DFT results

Task: estimate the DFT (r2SCAN) result for Mg₃Zn₂Cd₃S₈ [Pm] (remark: doubtful: it includes the strain energy of another functional's geometry).
Answer: formation energy referenced to the Pm phases of Mg₃Zn₅S₈ and Mg₃Cd₅S₈ 6.733 meV/atom